[r²SCAN+rVV10 with HSE06 band edges] CaI2/GaSe heterobilayer (remark: this method failed a lab check: barrier for holes): hole barrier from the lower sheet into the upper = 0.757 eV
[r²SCAN+rVV10 with HSE06 band edges] WSTe/SnS heterobilayer (remark: this method failed a lab check: barrier for holes): hole barrier from the lower sheet into the upper = -0.414 eV